First-principles data

Compound  System  Theory  Interatomic distance R(Al-Cl) of the incipient bond [Å]  Al–Cl Mayer bond order (forming bond)
the transition state of the gas-phase ligand exchange MoOCl4 + Al(N(CH3)2)3 → MoO(N(CH3)2)Cl3 + Al(N(CH3)2)2Cl  singlet path  ωB97X-V  2.27  0.66